DFT results

Task: estimate the HSE06 result for Cs2HgO2 (#139).
Answer: calculated band gap 3.44 eV